Ti substituting for Sb (Ti_{Sb}) (next to 2 S, 2 Se and 1 Te) in AsSb3STe2Se3 in Cm (substitution level 1/9) was studied in DFT-LDA (remark: doubtful: the moment doesn't fit the electron count, so bands are partly filled on this k-mesh), where its cell spin magnetic moment equals 0.899 Bohr magnetons and its highest spin magnetic moment among all atomic sites equals 0.752 Bohr magnetons.